Calculations on TiCr2 on N-terminated diamond(001) with r²SCAN with HSE06 band edges (remark: this method failed its lab check) yield an electron barrier of 3.96 eV and a hole barrier of 1.34 eV.
With r²SCAN with HSE06 band edges, we obtain for a ZrB2/O-terminated diamond (111) Schottky junction (remark: this method failed its lab check) an electron barrier of 4.15 eV and a hole barrier of 1.15 eV.
Calculations on a ZrNi2Si2/AlGaN2 (0001) Schottky junction with r²SCAN with HSE06 band edges (remark: this method failed its lab check) yield an electron barrier of 1.23 eV and a hole barrier of 2.95 eV.
Calculations on body-centered cubic W (110) on RbTmO2 (0001) with r²SCAN+rVV10 with HSE06 band edges (remark: this method failed a lab check: a barrier's change between two metals on one substrate; 4f levels left out) yield an electron barrier of 4.38 eV and a hole barrier of 0.74 eV.
With r²SCAN+rVV10 with HSE06 band edges, we obtain for Pnma SrRuO3(100) on Pnma YCrO3(001) (remark: this method failed a lab check: a barrier's change between two metals on one substrate) an electron barrier of 2.79 eV and a hole barrier of 1.64 eV.
Calculations on HoHg (110) on InSe (0001) [P-6m2] with r²SCAN+rVV10 with HSE06 band edges (remark: this method failed a lab check: a barrier's change between two metals on one substrate; 4f levels left out) yield an electron barrier of 0.80 eV and a hole barrier of 0.30 eV.
Calculations on AuSn4 (010) on FeSi (100) with r²SCAN+rVV10 with HSE06 band edges (remark: this method failed a lab check: a barrier's change between two metals on one substrate) yield an electron barrier of 0.78 eV and a hole barrier of 0.67 eV.
Calculations on Au (100) on rhombohedral CuAlO2 (01-12) with r²SCAN+rVV10 with HSE06 band edges (remark: this method failed a lab check: a barrier's change between two metals on one substrate) yield an electron barrier of 2.00 eV and a hole barrier of 1.50 eV.
Calculations on Ga2AsP covered by a-Hf0.9Al0.1O1.19N0.51 with r²SCAN with hybrid band edges (remark: a learned potential made the glass; this method failed its lab check) yield an electron barrier of 0.933 eV and a hole barrier of 1.633 eV.
With r²SCAN with hybrid band edges, we obtain for GaN covered by a-Tb0.8La0.2O1.5 (remark: a learned potential made the glass; this method failed a lab check: barrier for electrons; 4f levels left out) an electron barrier of 1.462 eV.
Calculations on NbIr3 (110) on SrMg2As2 (0001) with r²SCAN+rVV10 with HSE06 band edges (remark: this method failed a lab check: a barrier's change between two metals on one substrate) yield an electron barrier of 0.78 eV and a hole barrier of 1.08 eV.
With r²SCAN with HSE06 band edges, we obtain for a Fe3Si/AlAs (001) Schottky junction (remark: this method failed a lab check: a barrier's change between two contacts on one III–V crystal; this method failed a lab check: a barrier's change between two nitrides or other such compounds on Si or Ge) an electron barrier of 0.89 eV and a hole barrier of 1.10 eV.
Calculations on a NbRh3/SiGe (001) Schottky junction with r²SCAN with HSE06 band edges (remark: this method failed its lab check) yield an electron barrier of 0.73 eV and a hole barrier of 0.30 eV.
With r²SCAN with hybrid band edges, we obtain for GaN covered by a-Hf0.9Sc0.1O1.95 (remark: a learned potential made the glass; this method failed a lab check: barrier for electrons) an electron barrier of 1.734 eV.
Calculations on a ScGe/SiGe (001) Schottky junction with r²SCAN with HSE06 band edges yield an electron barrier of 0.51 eV and a hole barrier of 0.52 eV.
With r²SCAN with HSE06 band edges, we obtain for a Pt3Si/CdSe (0001) Schottky junction (remark: this method failed its lab check) an electron barrier of 0.04 eV and a hole barrier of 1.37 eV.